DFT results

At the r2SCAN level, interstitial H in amorphous In-Zn oxide (In:Zn = 2:1) (charge -1, with H bonded to In at 1.81 Å, Zn at 2.19 Å, and 2.47 Å from the nearest O) (remark: a learned potential made the glass; this method's wavenumbers just missed their lab check) shows a top harmonic frequency among the H vibrations of 1539 cm^-1 and a H Bader charge of -0.45 e. At the B3LYP-D4/C-PCM level, the first transition state in the aqueous oxidation of the Si-Si bond of Si(SiH3)2(OH)-SiH3 (a cluster model of silicon) by H2O2 (2 further explicit waters, etchant at 1 mol/L, multistep oxidation; at this point: Si-O forms and 2 H transfers) shows a Si–Si_LG distance (LG: leaving group) of 2.368 Å, a magnitude of the imaginary vibrational frequency of 375 cm^-1, a Si···O distance for the bond being formed of 1.875 Å and an attack angle relative to the bond to the leaving group of 85 deg. At the r2SCAN level, a V_Hf center in ordered Hf0.5Zr0.5O2 (No. 7) (ferroelectric orthorhombic phase with alternating (001) planes of Hf and Zr, q = -2) shows a Bader partial charge q on one zirconium atom lying 3.3 Å from the defect center of 2.66 e, an average net Bader charge of 3 zirconium atoms at a distance of 3.4 Å from the defect centre of 2.66 e, an average net Bader charge of 2 hafnium atoms at a distance of 3.5 Å from the defect centre of 2.65 e, an average net Bader charge of 2 oxygen atoms at a distance of 3.6 Å from the defect centre of -1.31 e and a Bader partial charge q on one hafnium atom lying 3.9 Å from the defect center of 2.61 e. At the HSE06+D3(BJ)//r2SCAN+rVV10 level, the α-Al2O3(0001)-supported In_6 cluster (bare support) (adsorbed without reacting with the surface) (remark: the same calculation in r2SCAN+rVV10 missed its lab check; the flat form isn't level) shows an energy of the heaped or upright form less the flat-lying form of 0.09 eV. According to rev-vdW-DF2//r2SCAN+rVV10, the reaction SiH2Cl2(g) → SiHCl2* + H* (dissociative adsorption) at the two atoms of the upper terrace's last dimer (bare Si and bare Si) on clean Si(001)-(2×1) with rebonded SB steps (4.73 nm² slab cell) (remark: not checked against measurements; the steps were kept buckled, though a level form with spins is lower in some methods) has an adsorption energy of the reactant before it reacts (negative values mean binding) of -0.49 eV and a reaction energy from separated reactants to product of -2.03 eV. At the ωB97M-V/SMD//B3LYP-D4 with no outer waters level, [SnF3(H2O)3]⁺(aq) (octahedral, S = 0) shows a HOMO energy of -13.365 eV, a LUMO energy (may be a diffuse state) of -0.303 eV, a gas-to-solution transfer energy (continuum solvent model) of -412.6 kJ/mol and a μ (center-of-mass origin) of 11.46 D. According to transition-state theory on rev-vdW-DF2//r2SCAN+rVV10, tetrakis(dimethylamido)hafnium adsorbed on a full inhibitor layer of ethanethiol (bound by EtSH → C2H5S* + ½ H2; 6.1 per nm²), less one molecule per cell, on bare Cu(111) slab (lateral cell area: 1.48 nm²) (remark: not checked against measurements; with estimated vibrations) has a common logarithm of k_des in s⁻¹ for the molecularly adsorbed species leaving intact at 150 °C of 12.9. At the r2SCAN level, an O atom (bonded to 1 In and 3 Zn; 2.96 Å from the defect) at an O vacancy (charge 0; the missing O was bonded to 3 In; nearest metals In at 1.9 Å, In at 2.0 Å, In at 2.1 Å, Zn at 2.9 Å and Ga at 3.4 Å) in amorphous InGaZnO4 cooled from the melt at 3 K/ps (remark: not checked against measurements; a learned potential made the glass; with the core hole its sign may differ) shows an initial-state chemical shift of the O 1s binding energy from its mean in the defect-free film of 0.10 eV and an initial-state O 1s core-level binding energy shift relative to the same atom in the defect-free structure of 0.43 eV. According to a collision-limit estimate on ωB97M-V//PBE0-D3(BJ), the gas-phase reaction Zr(OMe)4(py) → Zr(OMe)4 + pyridine (py: pyridine) (remark: not checked against measurements) has a log10(k∞,max/s⁻¹) at 200 °C of 11.4 and a log10(k∞,max/s⁻¹) at 300 °C of 12.6. At the r2SCAN+rVV10 level, the 4-cation-layer free-standing R3 HfO2(111) slab (indexed with a = 5.1 Å, b = 5.1 Å, c = 5.1 Å, no adsorbates, positive and negative faces defined by the polarization of the unrelaxed slab) (remark: not checked against measurements; the film left that phase as it relaxed, and what it became depends on the search) shows a distance between cation planes 1 and 2, counting from the positively polarised side of 2.971 Å, a distance between cation planes 2 and 3, counting from the positively polarised side of 2.982 Å and a distance between cation planes 3 and 4, counting from the positively polarised side of 2.970 Å. At the PBEsol ΔSCF on r2SCAN+rVV10 geometries level, a surface Mo atom (bonded to 10 Mo, and to C and Al of the adsorbate; 0.1 Å above the adsorbate-free surface's top heavy atom) beside reacted AlEt3 (split into C4H10Al (on Mo) and C2H5 (on Mo)) on Mo(110) (clean surface) (coverage 0.89 × 10¹⁴ cm⁻²) (remark: its lab check passed, but had no case like this; other products may be lower) shows a Mo 3d5/2 core-level binding energy (CLBE, Fermi-level reference, aligned to one measured peak) of 227.79 eV and a ΔBE(Mo 3d5/2) vs. the substrate peak of -0.11 eV. According to transition-state theory on ωB97M-V//r2SCAN+rVV10, the reaction N-[C4H8O]* + HfCp(NMe2)3 → N-Hf(C5H5)(NMe2)2* + [C4H8O]NMe2* (HfCp(NMe2)3 = (cyclopentadienyl)tris(dimethylamido)hafnium) at a full inhibitor layer of butanal (bound by butanal → C4H8O*; 0.9 per nm²) on amorphous Si3N4 with 4.3 NH2 and 4.3 NH per nm² (1.16 nm² cell, gas at 10 Pa) (remark: not checked against measurements; a structure isn't fully relaxed; from a constrained structure, not a true saddle; its edge-sharing tetrahedra may be unusually reactive; one patch of a glass that a learned potential made; the slab has a lower form; with estimated vibrations) has a log10 of the surface reaction rate constant relative to the adsorbed state, k in s⁻¹, T = 250 °C of -45.3.